Computed values

Calculations on the polar Pca2₁ phase of ZrO2 with 6.25 cat.% Sm and compensating vacancies on 1.56% of O sites (0 GPa, Zr30Sm2O63 quasirandom supercell, single configuration) with r²SCAN+rVV10 yield a volume/cation of 34.40 Å³ and an average polar anion displacement relative to the fluorite structure of 0.271 angstrom.
Calculations on polar orthorhombic (Pca21) Hf0.5Zr0.5O2 with Si on 6.25% of the cation sites ((111) film at -2% biaxial strain, one quasi-random Hf15Zr15Si2O64 cell, uniform polarization reversal through the tetragonal structure) with r²SCAN+rVV10 (remark: the tetragonal structure is distorted) yield a VTS per cation of 33.18 Å³ and a calculated Eg (at the transition state) of 4.47 eV.
With r²SCAN+rVV10, we obtain for wurtzite Al0.75Sc0.25N containing 2.08 at.% gadolinium relative to total cations (no applied stress, one quasirandom Al35Sc12GdN48 supercell, single-domain homogeneous reversal by way of the h-BN-type structure) (remark: 4f levels left out) a VTS per cation of 21.69 Å³, a transition-state c/a ratio of 1.287 and a calculated Eg (at the transition state) of 2.23 eV.
Calculations on monoclinic (P21/c) ZrO2 (clamped to the polar phase's (011) plane at +1% biaxial strain, in its own lowest orientation) with r²SCAN+rVV10 yield a volume/cation of 34.86 Å³ and a mean in-plane stress (tensile positive) of 0.0 GPa.
Calculations on non-polar orthorhombic HfO2 (space group Pbcn) doped with 6.25 cat.% Sc and charge-balanced by oxygen vacancies on 1.56% of oxygen sites (in-plane cell vectors of the polar phase's (001) plane scaled by -3% biaxial strain, own orientation of lowest energy, one special quasi-random Hf30Sc2O63 cell) with r²SCAN+rVV10 yield a volume/cation of 35.60 Å³ and a mean in-plane stress (tensile positive) of -6.8 GPa.
With r²SCAN+rVV10, we obtain for Mg-Zr co-doped wurtzite GaN with 16.7% Mg and 16.7% Zr on the cation sites (fully relaxed, one Ga32Mg8Zr8N48 SQS, lowest unconstrained polarization switching pathway found for 48 f.u.) a VTS per cation of 24.79 Å³, a transition-state c/a ratio of 1.590 and a calculated Eg (at the transition state) of 1.88 eV.
With r²SCAN+rVV10, we obtain for Pca2_1 Hf0.5Zr0.5O2:(La,Ti) with 12.5% La and 6.25% Ti on the cation sublattice and 3.12% charge-compensating V_O on the O sublattice (fully relaxed, one Hf13Zr13La4Ti2O62 SQS, lowest unconstrained polarization switching pathway found for 32 f.u.) a VTS per cation of 34.56 Å³ and a calculated Eg (at the transition state) of 3.24 eV.
With r²SCAN+rVV10, we obtain for hexagonal GaN (layered, sheets fixed flat) with an average Sc cation-site occupancy of 50% and the dopants limited to every second layer perpendicular to c (fully relaxed Ga24Sc24N48 supercell) a volume/cation of 24.28 Å³ and a c-to-a ratio of 1.264.